DFT results

| Compound | Symmetry | System | Theory | Remark | M_tot per cell [Bohr magnetons] | Largest on-site spin moment [Bohr magnetons] |
|---|---|---|---|---|---|---|
| tetragonal C3 Si2 Ti1 | I-4m2 | neutral Ti vacancy, supercell of 54 atoms | HSE03 | doubtful | 0.250 | 0.032 |